First-principles data

optB86b-vdW gives RhP2 (rhodium phosphide) in Pa-3, No. 205 a volume of 15 Å³ per atom.
Eliashberg theory (on r2SCAN's linear response, with PBEsol's spin-orbit correction) predicts that ScTe4 in P4/mcc has a product of λ and the phonons' mean square energy in r2SCAN, with any correction for spin-orbit coupling of 104 meV² and a logarithmic mean energy of the phonons that couple in r2SCAN, with any correction for spin-orbit coupling of 9.7 meV.